{"formula": "In2SbBi", "sg": "R3m", "case": "-0.8% isotropic strain within the (0001) plane", "xc": "PBE+D3(BJ)", "energy relative to the unstrained cell [meV/atom]": 1.136, "mean in-plane stress, positive in tension [GPa]": -0.628}
{"formula": "Cd4Hg2STe5", "sg": "P3m1", "case": "+2% uniaxial strain along [0001], other dimensions held", "xc": "DFT (LDA)", "energy relative to the unstrained cell [meV/atom]": 3.062, "uniaxial stress, positive in tension [GPa]": 1.512}
{"formula": "K6ZnSe4", "sg": "P63mc", "case": "-1.5% isotropic strain within the (0001) plane", "xc": "PET-OMat-S (machine-learned potential)", "energy relative to the unstrained cell [meV/atom]": 1.766, "mean in-plane stress, positive in tension [GPa]": -0.574}
{"formula": "In2Ga2SSe3", "sg": "P3m1", "case": "uniaxial [11-20] strain of -1%", "xc": "DFT-PBEsol", "remark": "doubtful: it includes the strain energy of another functional's geometry", "energy relative to the unstrained cell [meV/atom]": -0.107}
{"formula": "Nb3VO8", "sg": "Cmmm", "case": "uniaxial ε_[010] = -3%, ε_⊥ = 0", "xc": "SevenNet-0 (machine-learned potential)", "remark": "not the ground state", "energy relative to the unstrained cell [meV/atom]": 11.59, "uniaxial stress, positive in tension [GPa]": -10.83}
{"formula": "SnO", "case": "nanosheet, uniaxial ε = +1.2% along the shortest lattice translation", "xc": "PET-OMAD-S (machine-learned potential)", "energy relative to the unstrained cell [meV/atom]": -0.013, "uniaxial stress, positive in tension [N/m]": -0.013}
{"formula": "Al2S3", "sg": "Cc", "case": "(001) plane strained biaxially by -4.5%, remaining dimensions unchanged", "xc": "DFT-PBEsol", "energy relative to the unstrained cell [meV/atom]": 26.35, "mean in-plane stress, positive in tension [GPa]": -5.120}
{"formula": "GeBi2S2Te2", "case": "nanosheet, +1.5% in-plane biaxial strain", "xc": "DFT-PBEsol", "energy relative to the unstrained cell [meV/atom]": 3.504, "mean in-plane stress, positive in tension [N/m]": 1.747}
{"formula": "cubic TiS2", "sg": "Fd-3m", "case": "+0.75% biaxial strain in the (001) plane", "xc": "DFT-PBEsol", "energy relative to the unstrained cell [meV/atom]": 0.224, "mean in-plane stress, positive in tension [GPa]": 0.621}
{"formula": "Pb2ZrTiO6", "sg": "Pmm2", "case": "+1% biaxial strain in the (010) plane", "xc": "DFT (LDA)", "energy relative to the unstrained cell [meV/atom]": 1.728, "mean in-plane stress, positive in tension [GPa]": 2.047}
{"formula": "Bi4AsO4I", "sg": "C2/m", "case": "uniaxial [001] strain of -1.5%", "xc": "DFT-PBEsol", "energy relative to the unstrained cell [meV/atom]": 1.192, "uniaxial stress, positive in tension [GPa]": -1.296}
{"formula": "CdHgZn2S4", "sg": "P3m1", "case": "+1.2% biaxial strain in the (0001) plane", "xc": "SevenNet-0 (machine-learned potential)", "energy relative to the unstrained cell [meV/atom]": 2.039, "mean in-plane stress, positive in tension [GPa]": 1.146}
{"formula": "SnS", "case": "nanosheet, uniaxial ε = +0.8% along the shortest lattice translation", "xc": "DFT-PBEsol", "energy relative to the unstrained cell [meV/atom]": 0.234, "uniaxial stress, positive in tension [N/m]": 0.231}
{"formula": "InGaAlP3", "sg": "P3m1", "case": "+2% isotropic strain within the (0001) plane", "xc": "GFN1-xTB (tight binding)", "energy relative to the unstrained cell [meV/atom]": 7.689, "mean in-plane stress, positive in tension [GPa]": 2.615}
{"formula": "Zn2SeTe", "sg": "P3m1", "case": "uniaxial ε_[0001] = +3%, ε_⊥ = 0", "xc": "DFT-PBE", "energy relative to the unstrained cell [meV/atom]": 6.485, "uniaxial stress, positive in tension [GPa]": 2.720}
{"formula": "CuPt-ordered GaAlAs2", "sg": "R3m", "case": "uniaxial [1-100] strain of +3%", "xc": "PBE+D3(BJ)", "energy relative to the unstrained cell [meV/atom]": 6.853, "uniaxial stress, positive in tension [GPa]": 3.225}